half-Heusler HfPtGe (space group F-43m) was studied in HSE06, where its theoretical min. direct gap equals 2.02 eV and its theoretical energy gap including spin-orbit interaction equals 1.39 eV.